DFT results

## Ga2SeTe2, 2D sheet
HSE06 hybrid DFT results
remark: doubtful: this k-mesh is coarse for a metal
electron work function: 5.16 eV